Computed values

## La4PdPt3P2As2O4 in Fmm2, No. 42
r2SCAN meta-GGA results
remark: doubtful: the cell and its end members may not have kept one structure
mixing energy relative to La2Pd2PAsO2 and La2Pt2PAsO2 in the P4mm structure: -6.725 meV per atom